Calculated properties

r2SCAN run on carborundum (SiC) [P63mc], interstitial O at the core of the basal 90° Shockley partial dislocation with Si core atoms, 4H polytype, Burgers vector 1/3⟨1-100⟩, line along ⟨11-20⟩, glide plane (0001), core structure: glide set, with the single-period reconstruction, one defect per 12.3 Å of line (remark: this method missed its lab check in Si; the clean core has a lower form, which was corrected for) finished: binding energy to the dislocation (positive if they attract, Fermi level 0.51 eV above the valence band) = 3.79 eV, binding energy to the dislocation (positive if they attract, Fermi level 2.07 eV above the valence band) = 3.65 eV
r2SCAN run on gallium monoarsenide (GaAs) [F-43m], H in an interstitial site at the As core of the sessile vacancy-type Frank partial, (111) stacking fault bounded by a 1/3⟨111⟩ partial running along ⟨110⟩, minimum-energy core found, linear defect density 1 per 16.0 Å (remark: this method missed its lab check in Si; the clean core has a lower form, which was corrected for; includes the potential of a charged line, which depends on the cell) finished: binding energy to the dislocation (positive if they attract, charge +1) = 1.40 eV, binding energy to the dislocation (positive if they attract, charge -1) = 1.71 eV
HSE06 on r2SCAN geometries run on elemental silicon (Si) [Fd-3m], interstitial Ca at the perfect 60° dislocation, Burgers vector 1/2⟨110⟩, line along ⟨110⟩, glide plane (111), core structure: glide set, with a 5/7 ring and its core atoms paired along the line, one defect per 15.4 Å of line (remark: the same calculation in r2SCAN missed its lab check) finished: binding energy to the dislocation (positive if they attract, charge +2) = 2.83 eV
dielectric-dependent r2SCAN hybrid on r2SCAN geometries run on indium monophosphide (InP) [F-43m], Sn_In at the P core of the 30° Shockley partial dislocation, Burgers vector 1/6⟨112⟩, line along ⟨110⟩, glide plane (111), core structure: glide set, with its core atoms paired along the line, one defect per 16.7 Å of line (remark: the same calculation in r2SCAN missed its lab check in Si; only the best place tried, as it's hardly bound or is repelled; includes the potential of a charged line, which depends on the cell) finished: binding energy to the dislocation (positive if they attract, charge +1) = 0.02 eV